Ca2YAgSe4 (P2/m) by PET-OMAD-S (machine-learned potential) -> bulk elastic modulus 58 GPa
α-quartz SiO2 (P3221), Pd substituting for Si, 1 in 18 by r2SCAN meta-GGA -> calculated largest energy gap near the Fermi level 3.848 eV, calculated energy gap between occupied and unoccupied states 0.871 eV; vs expt.: undoped SiO2 (hexagonal, P3121): band gap = 8.9 eV (direct)
tetragonal Ag1 As2 Li1 Ra1 (I4̄m2), (100) surface, 6.9 Å thick film by r2SCAN meta-GGA -> mean nearest-neighbor separation 2.760 Å, distance between the top and bottom atomic planes of the slab 6.768 Å, minimum nearest-neighbour distance 2.549 Å
orthorhombic Au1 Fe2 Pd6 (Fmmm) by r2SCAN meta-GGA -> electronic density of states near the Fermi level (within about 0.4 eV) 0.639 states/eV per atom, spin polarization P close to the Fermi level -52.94 %, highest spin magnetic moment among all atomic sites 3.482 μB
orthorhombic ordered Ta₀.₅Nb₀.₅Mo (Cmm2), (100) surface, 9.5 Å thick film by HSE06 hybrid DFT -> vacuum work function 3.59 eV
RuRh2Al3 (P4/mmm), neutral H interstitial, 24-atom cell, from the pure elements by r2SCAN meta-GGA -> formation energy 0.53 eV
rhombohedral Ag3 As2 Cs2 Rb1 (R3̄m) by DFT (PBEsol) -> bulk elastic modulus 22 GPa
L12 Mn₃Pt, tin substituting for platinum (SnPt), x_Sn = 25% by r2SCAN meta-GGA -> unit-cell edge length a 3.968 Å, mean dopant–neighbour distance over the 12 closest atoms 2.870 Å, atomic volume change ΔΩ/Ω0 2.615 %
rhombohedral Bi1 Cr4 Se8 (R3̄m), aluminum substituting for chromium (AlCr) (site 1 of 2), substituted fraction x = 1/8 by DFT (PBEsol) -> unit-cell edge length a 7.185 Å, c 20.41 Å, mean dopant–neighbour distance over the 6 closest atoms 2.518 Å, atomic volume change ΔΩ/Ω0 0.753 %
monoclinic Hf1 La2 O5 (C2/c), neutral native hafnium interstitial (Hfᵢ), 48-atom cell, μi = μi(pure element) by HSE06 hybrid DFT -> formation energy 4.54 eV
tetragonal ordered SrS₀.₂Se₀.₈ (I4/mmm), neutral selenium vacancy (VSe) (site 1 of 2), 30-atom cell, μi = μi(pure element) by r2SCAN+rVV10 (remark: doubtful: it includes the strain energy of another functional's geometry) -> formation energy 5.24 eV
orthorhombic Al4 Ca2 Pd1 Pt5 (Cmmm) by r2SCAN meta-GGA -> ρ 9.964 g/cm³, mean nearest-neighbor separation 2.646 Å, unit-cell edge length a 5.600 Å, cell parameter along the b axis 9.701 Å, c 7.792 Å, average distance from Pt to its 8 nearest neighbors 2.665 Å
monoclinic O3 S1 (P2₁/c) by HISS -> calculated largest energy gap near the Fermi level 8.683 eV, calculated energy gap between occupied and unoccupied states 8.683 eV
monoclinic C4 Ti2 W1 Zr1 (C2/m) by DFT-LDA (remark: doubtful: it includes the strain energy of another functional's geometry) -> formation energy per atom -0.70 eV atom⁻¹
tetragonal Al1 Ir3 V2 (P4/mmm), (110) surface, 5.9 Å thick film by HSE06 hybrid DFT -> calculated band gap 0.00 eV
monoclinic Co2 Ge3 O8 (C2/m) by r2SCAN meta-GGA -> volume 10.4 Å^3/atom
tetragonal In2 Sn1 Sr1 Zn1 (I4mm), (100) surface, 4.7 Å thick film by r2SCAN meta-GGA -> mean nearest-neighbor separation 2.946 Å, distance between the top and bottom atomic planes of the slab 2.814 Å, minimum nearest-neighbour distance 2.789 Å
triclinic Cu1 O8 P2 Zn2 (P1̄), gallium substituting for zinc (GaZn), substituted fraction x = 1/4 by DFT (PBEsol) -> unit-cell edge length a 4.950 Å, cell parameter along the b axis 5.192 Å, c 6.444 Å, mean dopant–neighbour distance over the 5 closest atoms 1.941 Å, atomic volume change ΔΩ/Ω0 0.948 %
monoclinic Al4 Ir1 Pt2 (C2/m) by SG4 -> volume 15.0 Å^3/atom
cubic Bi2 Pt3 Se2 (I2₁3), tellurium substituting for selenium (TeSe), substituted fraction x = 1/8 by r2SCAN meta-GGA -> unit-cell edge length a 8.632 Å, mean dopant–neighbour distance over the 3 closest atoms 2.592 Å, atomic volume change ΔΩ/Ω0 0.848 %
V6SnGe (Pm-3), Ga substituting for Sn, 1 in 4 by rVV10 -> electronic density of states near the Fermi level (within about 0.4 eV) 1.343 states/eV per atom
tetragonal Ni1 Rh2 S4 (I4₁/amd), cobalt substituting for nickel (CoNi), substituted fraction x = 1/4 by DFT-LDA -> electronic density of states near the Fermi level (within about 0.4 eV) 0.573 states/eV per atom
tetragonal SrHfO₃, vanadium substituting for strontium, substituted fraction x = 1/8 by r2SCAN meta-GGA (remark: doubtful: the cell's symmetry or starting geometry may have kept it from a lower structure) -> energy of substitution 4.73 eV
rhombohedral Au3 Sr1 (R3̄m), (112̄0) surface, 11.7 Å thick film by r2SCAN+SOC -> vacuum work function 4.10 eV